First-principles data

Within LDA, ZnSc₂Au [No. 225] is found to have an electronic density of states near the Fermi level (within about 0.2 eV) of 0.785 states/eV per atom and an average band velocity magnitude at EF of 3.695 10⁵ m/s.
Within MS-B86bl, BeZnCd2SeTe3 [Amm2] is found to have a directionally averaged hole effective mass (harmonic mean) of 0.231 m0 and a ΔH_mix relative to Be₂Cd₂SeTe₃ (Amm2) and Zn₂Cd₂SeTe₃ (Amm2) of -5.801 meV per atom.
K₄CaSnSe₂Te₂ [No. 6] was studied in mBEEF, where its average volume per atom equals 41.9 Å³/atom.
TiNbAl₂ [No. 31] was studied in HSE12s, where its B0 equals 144 GPa.
Within MACE-MPA-0 (machine-learned potential), CdWS₄ [No. 88] is found to have a formation enthalpy of -0.43 eV atom⁻¹.
SrLa₂Hg₃ [No. 123] was studied in LDA, where its formation enthalpy equals -0.60 eV atom⁻¹.
copper(I) phosphate [No. 164] was studied in rVV10 (remark: without LO-TO splitting), where its highest Γ-point phonon frequency equals 961 cm⁻¹.
Within rVV10, ordered In₀.₂₅Al₀.₂₅Ga₀.₅Te₀.₂₅Se₀.₇₅ [No. 8] (+0.8% isotropic strain within the (100) plane) (remark: without LO-TO splitting) is found to have a highest Γ-point phonon frequency of 347 cm⁻¹.
Al6P5As [C222] (+2.4% uniaxial strain along [010], other dimensions held) was studied in HSE06, where its calculated E_gap equals 2.17 eV.
RbZnAs [No. 187] was studied in vdW-DF3-opt2, where its lowest optical phonon frequency at Γ (imaginary shown as negative) equals 72.32 cm⁻¹.
Within PBEsol+DMFT, Pd₃In [No. 221] (+2% [001] uniaxial strain, lateral dimensions fixed) is found to have a calculated E_gap of 0.00 eV.
Within PBEsol, Hf₂ZrTaTi₈ [No. 12] is found to have an average volume per atom of 18.0 Å³/atom.